Computed values

interstitial C at the asymmetric 53° (12 -10 -2 3)/(-4 -6 10 13) grain boundary in hcp Ru, site no. 64 of 123 in order of increasing energy from a machine-learning potential, 0.77 solutes per nm² | RPBE (remark: not checked against measurements) | segregation energy, E_seg = E(segregated) − E(most stable site in bulk Ru) -0.31 eV